crystal & theory & remark & result \\
\hline
Co0.88P0.12 metallic glass & DFT-r2SCAN & a learned potential made the glass & mass per unit volume 8.441 g/cm3; average coordination number 12.3; mean bond distance 2.488 Å; formation energy per atom -0.00793 eV per atom \\
a-Si0.5B0.44Al0.06O1.75 & r2SCAN with HSE06's shift & a learned potential made the glass & theoretical optical band gap E_g from the Tauc plot 8.08 eV; refractive index (633 nm) 1.467 \\
a-As0.5Sb0.07Te0.43 & r2SCAN+rVV10 & a learned potential made the glass & mass per unit volume 5.363 g/cm3; Young's modulus 21.4 GPa; average coordination number 2.63; mean bond distance 2.642 Å; formation energy per atom 0.106 eV per atom \\
a-In0.31Zn0.26Sn0.23W0.2O1.78 & r2SCAN+rVV10 & a learned potential made the glass & mass per unit volume 6.600 g/cm3; Young's modulus 94.6 GPa; mean cation coordination number 5.30; mean bond distance 2.035 Å; formation energy per atom -1.87 eV per atom \\
a-Ge–Se (20 at.% Ge and 80 at.% Se) & r2SCAN with HSE06's shift & a learned potential made the glass & refractive index (1550 nm) 2.452 \\
a-As0.19Se0.37S0.44 & r2SCAN with HSE06's shift & a learned potential made the glass & refractive index (1550 nm) 2.448 \\
a-Sn0.54Ge0.26W0.2O2.2 & r2SCAN with HSE06's shift & a learned potential made the glass & theoretical optical band gap E_g from the Tauc plot 3.50 eV; refractive index (633 nm) 1.942 \\
a-Ge0.28Sb0.22S0.5 & r2SCAN+rVV10 & a learned potential made the glass & mass per unit volume 3.993 g/cm3; Young's modulus 28.1 GPa; average coordination number 2.80; mean bond distance 2.433 Å; formation energy per atom -0.161 eV per atom \\
amorphous Mo54B40P6 & DFT-r2SCAN & a learned potential made the glass & mass per unit volume 8.185 g/cm3; mean bond distance 2.538 Å; formation energy per atom -0.133 eV per atom \\
a-Ge0.4Te0.36Se0.24 & r2SCAN with HSE06's shift & a learned potential made the glass; this method failed a lab check: Tauc gap, between like materials & theoretical optical band gap E_g from the Tauc plot 0.534 eV \\
a-Al0.39Si0.35Mg0.26O1.55 & DFT-HSE06 & a learned potential made the glass & theoretical band gap E_g including band-tail states 5.34 eV \\
amorphous silicon boron barium oxynitride (B/(Si+B+Ba) = 0.17, Ba/(Si+B+Ba) = 0.12, N/(N+O) = 0.5) & r2SCAN+rVV10 & a learned potential made the glass & mass per unit volume 2.982 g/cm3; Young's modulus 94.4 GPa; mean cation coordination number 4.22; mean bond distance 1.918 Å; formation energy per atom -1.93 eV per atom \\
a-Sn0.05Ge0.12Te0.38S0.45 & r2SCAN with HSE06's shift & a learned potential made the glass & refractive index (1550 nm) 3.014 \\
amorphous silicon aluminum yttrium oxynitride (Al/(Si+Al+Y) = 0.405, Y/(Si+Al+Y) = 0.05, N/(N+O) = 0.2) & DFT-r2SCAN & a learned potential made the glass & formation energy per atom -2.599 eV per atom \\
a-Zn0.5Mg0.22W0.2Ge0.08O1.48 & r2SCAN with HSE06's shift & a learned potential made the glass & theoretical optical band gap E_g from the Tauc plot 3.78 eV; refractive index (633 nm) 1.906 \\
amorphous silicon-carbon-hydrogen (43 at.% Si, 49 at.% C and 8 at.% H, 2.507 g/cc) & r2SCAN with HSE06's shift & a learned potential made the glass; this method failed a lab check: refractive index & refractive index (633 nm) 2.694 \\